First-principles data

Compound; Space group; Functional; Remark; Highest phonon wavenumber at q = 0 (without LO–TO splitting) [cm-1]
ZrSi5Ge6; C2; PET-OMAD-S (machine-learned potential); without LO-TO splitting; 383